{"formula": "Sr2Ti6O11N2", "sg": "Cm", "xc": "HSE", "calculated Eg^dir [eV]": 3.09, "calculated band gap including spin-orbit coupling [eV]": 3.09}
{"formula": "stannite-type Cu2HgSnTe4", "xc": "HSE", "calculated Eg^dir [eV]": 0.40, "calculated band gap including spin-orbit coupling [eV]": 0.15, "calculated minimum direct band gap with spin-orbit coupling [eV]": 0.15}
{"formula": "C8H16Cl5NbO2", "sg": "P-1, No. 2", "xc": "HSE", "calculated Eg^dir [eV]": 3.55, "calculated band gap including spin-orbit coupling [eV]": 3.51}
{"formula": "Y4Ga2O9", "sg": "Pbcn, No. 60", "xc": "r²SCAN", "calculated Eg^dir [eV]": 4.19}
{"formula": "Na2MnSnS4", "sg": "C2", "xc": "HSE", "calculated Eg^dir [eV]": 2.47, "calculated band gap including spin-orbit coupling [eV]": 2.47, "measured": "NaSn0.5Mn0.5S2 (alloy, trigonal, R-3m): band gap = 0.7 eV"}
{"formula": "lead diselenide", "sg": "I4/mcm, No. 140", "xc": "HSE", "calculated Eg^dir [eV]": 0.73, "calculated band gap including spin-orbit coupling [eV]": 0.00}
{"formula": "Cs3Sn2(SO4)2Cl3", "sg": "C2/m, No. 12", "xc": "HSE", "calculated Eg^dir [eV]": 4.37, "calculated band gap including spin-orbit coupling [eV]": 3.94, "calculated minimum direct band gap with spin-orbit coupling [eV]": 4.33}
{"formula": "Sc(SeH)Se", "sg": "Pmn21", "xc": "HSE", "calculated Eg^dir [eV]": 2.03, "calculated band gap including spin-orbit coupling [eV]": 1.53}
{"formula": "Mn2RhS4", "sg": "P4122, No. 91", "xc": "HSE", "calculated Eg^dir [eV]": 1.13}
{"formula": "C10H13N3O7", "sg": "P21, No. 4", "xc": "HSE", "calculated Eg^dir [eV]": 3.88, "calculated band gap including spin-orbit coupling [eV]": 3.88}
{"formula": "PdIrF6", "sg": "P-31c, No. 163", "xc": "r²SCAN", "calculated Eg^dir [eV]": 0.46}
{"formula": "AgV2(PO4)(P2O7)", "sg": "C2/c, No. 15", "xc": "HSE", "calculated Eg^dir [eV]": 2.89}